## zircon-type HfSiO4, Na-on-Si substitution
HSE06 results
Na–O nearest-neighbour bond length for charge +3: 2.14 angstrom
sodium displacement from the lattice site in the +3 charge state: 1.68 angstrom
Na–O nearest-neighbour bond length for charge +2: 2.06 angstrom
sodium displacement from the lattice site in the +2 charge state: 1.68 angstrom
Na–O nearest-neighbour bond length for charge +1: 1.98 angstrom
sodium displacement from the lattice site in the +1 charge state: 1.62 angstrom